PBE predicts that Li2SnF6 (P-31m) has a lowest ω_opt(Γ) (< 0 if imaginary) of 164.9 cm⁻¹, an orientationally averaged electronic relative permittivity ε_r,∞ of 2.247, a long-wavelength index of refraction (isotropic average) of 1.499 and a Δn (n_e − n_o) of 0.005.
SevenNet-l3i5 (machine-learned potential) predicts that MgZn2S2Se (P3m1) has a lowest ω_opt(Γ) (< 0 if imaginary) of 52.59 cm⁻¹.
RPBE predicts that platinum silicide (PtSi) (Pm-3m) (on the lattice of CoSi) has a N(E) within ~0.2 eV of E_F of 0.224 states/eV per atom, a Fermi-surface average of v_F of 11.73 10⁵ m/s, a Hill shear modulus of 71.48 GPa, an E_Hill of 206.8 GPa, an elastic stiffness coefficient c11 of 651.1 GPa and an elastic stiffness coefficient c12 of 640.7 GPa.
MACE-MPA-0 (machine-learned potential) predicts that Sn3Zr3P5N3 (P-6) (remark: without LO-TO splitting) has an ω_max(Γ) of 499 cm⁻¹.
MACE-MPA-0 (machine-learned potential) gives MoCr6Co (P-6m2) a lowest ω_opt(Γ) (< 0 if imaginary) of -66.04 cm⁻¹.
HSE06@PBE predicts that B2NP (Cmm2) has a calculated smallest direct gap of 1.929 eV.
PET-OMat-S (machine-learned potential) predicts that TaV2W3 (Cmmm) (-1.5% uniaxial strain along [100]) has a ΔE vs. the undeformed cell of 2.630 meV/atom and a σ (uniaxial, tension positive) of -3.626 GPa.
PBEsol predicts that SnZrO3 (Pm-3m) (at 5 GPa) has a ν (Hill average) of 0.311, a v_L (polycrystal) of 6.920 km/s, a polycrystalline transverse sound velocity of 3.621 km/s and a θ_D from elastic constants of 505.1 K.
rigid-ion Morse (force field) predicts that m-zirconium dioxide (-2.25% biaxial strain in the (010) plane, other dimensions held) has a ΔE vs. the undeformed cell of 15.37 meV/atom and a half-trace of the in-plane stress tensor (compression negative) of -9.957 GPa.
r2SCAN predicts that a two-dimensional (2D) nanosheet of molybdenum(VI) oxide (MoO3) (+1% uniaxial strain in its plane, at right angles to a shortest lattice vector, other dimensions held) has an electron affinity (EA) of 6.58 eV.
WC predicts that BaSr2Zr3O9 (P-3m1) (on the lattice of BaSr2Ti3O9) has a calculated band gap of 3.46 eV.
LDA predicts that CoNi4Si10 (R-3m) (-1.2% biaxial strain in the (0001) plane) has a calculated band gap of 0.00 eV.